Calculated properties

compound  space group  case  functional  remark  result
GeLaNNi  P4/nmm  -  PBEsol  without LO-TO splitting  top optical phonon 605 cm⁻¹
CoFe5Rh2  I4/mmm  -  LDA  -  magnetocrystalline anisotropy (positive for an easy axis) 0.029 meV/atom; magnetocrystalline anisotropy per volume (positive for an easy axis) 0.391 MJ/m³; orbital moment of the most magnetic element 0.068 μB; energy of mixing from Fe5Rh3 and Fe5Co3 in the Im-3m structure 18.95 meV/atom; Poisson's ratio (Hill average) 0.313; longitudinal speed of sound in a polycrystal 6.132 km/s
SrCuBiS3  P21/m  (010) surface, 7.9 Å film  PBEsol  -  ionization potential 4.63 eV
BGaIn2P4  Pm  neutral vacant P site (site 1 of 4), pure-element reservoirs, 32-atom supercell  MS1  doubtful: it includes the strain energy of another functional's geometry  defect formation energy 0.38 eV
fcc Ag  -  substitutional Ru, substitution level 1/27  HSEsol  doubtful  density of states within about 0.4 eV of the Fermi level 0.275 states/eV per atom
IrGaGe2  Cmcm  (001) surface, 11.7 Å film  r²SCAN  -  work function 4.56 eV
Cu2Li2S4Ti  I-42m  -  HISS  -  calculated band gap 3.09 eV
Co3PtRh  -  thin (11-20)-oriented layer, with a thickness of about 8 Å  BEEF-vdW  -  work function 4.87 eV
VPt2Pd6  Fmmm  (100) surface, 5.8 Å film  PBEsol  -  calculated band gap 0.00 eV
NiAs-type CoS(10-10) slab  P63/mmc  5.7 Å thick film  r2SCAN+rVV10  -  surface energy 0.87 J/m²
Ag5Pd6Sn  P2/m  neutral antisite Pd on the Ag sublattice (next to 4 Ag and 8 Pd), 24 atoms/cell  r²SCAN  -  mean outward shift of the defect site's first shell of neighbours -0.016 Å; largest shift of a host atom 0.027 Å
CoIn2Zr6  P-62m  -  PBEsol  -  volume 20.8 Å³ per atom